First-principles data

tetragonal WGeSi(100) surface (I4mm), film 11.4 angstroms in thickness; optB86b-vdW; density of states within about 0.2 eV of the Fermi energy 0.528 states/eV per atom
tetragonal MnAu2(001) surface (I4/mmm), film 12.9 angstroms in thickness; GGA-PBEsol; density of states within about 0.2 eV of the Fermi energy 0.495 states/eV per atom; spin polarization near E_F -42.11 %; maximum local spin moment 3.902 μ_B
Cu, (0001) film, about 10 Å thick, with Au for the outermost Cu; GGA-PBEsol; density of states within about 0.2 eV of the Fermi energy 0.308 states/eV per atom
tetragonal Fe2PCl (P4mm), 2D slab, N = 3 layers; rev-vdW-DF2 (remark: doubtful); density of states within about 0.2 eV of the Fermi energy 0.726 states/eV per atom
W; r²SCAN; density of states within about 0.2 eV of the Fermi energy 0.393 states/eV per atom; mean Fermi speed 8.677 10⁵ m/s
NiSi, thin (001)-oriented layer, ≈14 Å thick, Ni → Pt substitution at the outermost Ni sites; PBE+rVV10L; density of states within about 0.2 eV of the Fermi energy 0.330 states/eV per atom
rhombohedral Au2In3Sn(11-20) surface (R3m), film 7.0 angstroms in thickness; GGA-PBE; density of states within about 0.2 eV of the Fermi energy 0.477 states/eV per atom
Pd3P, thin (010)-oriented layer, ~7 Å thick; GGA-PBE; density of states within about 0.2 eV of the Fermi energy 0.369 states/eV per atom
hcp Pb(0001) surface, film 8.8 angstroms in thickness; LDA (VWN); density of states within about 0.2 eV of the Fermi energy 0.936 states/eV per atom
monoclinic TaMnGe4(100) surface (C2/m), film 4.1 angstroms in thickness; GGA-PBEsol; density of states within about 0.2 eV of the Fermi energy 0.799 states/eV per atom; spin polarization near E_F -5.43 %; maximum local spin moment 2.546 μ_B
monoclinic Ta3VSe8 (C2/m), 2D slab, N = 2 layers; r²SCAN; density of states within about 0.2 eV of the Fermi energy 0.396 states/eV per atom
fluorite-type CoSi2 (Fm-3m); AM05; density of states within about 0.2 eV of the Fermi energy 0.343 states/eV per atom; mean Fermi speed 7.493 10⁵ m/s
trigonal AgIn2 (P-3m1); GGA-PBE; density of states within about 0.2 eV of the Fermi energy 0.332 states/eV per atom; mean Fermi speed 9.817 10⁵ m/s
B2 MgAu(110) surface (Pm-3m), film 18.7 angstroms in thickness; GGA-PBE; density of states within about 0.2 eV of the Fermi energy 0.329 states/eV per atom
hexagonal AuZnGa(10-10) surface (P-62m), film 12.5 angstroms in thickness; r²SCAN; density of states within about 0.2 eV of the Fermi energy 0.346 states/eV per atom
epsilon-Cu3Sn(100) surface (Pmmn), film 4.3 angstroms in thickness; DFT-LDA; density of states within about 0.2 eV of the Fermi energy 0.524 states/eV per atom